Simulation summary

## GaIn<sub>3</sub>Ir<sub>4</sub>W<sub>4</sub> (space group P-43m, no. 215), (110) surface
DFT (PBEsol) results
surface energy: 2.04 J m⁻²

## Al2O3 (space group Pbcn), (210) surface
DFT (r2SCAN) results
surface energy: 1.75 J m⁻²
measured: Al2O3 (phase not stated): mean surface energy 0.905 J/m² (polycrystal)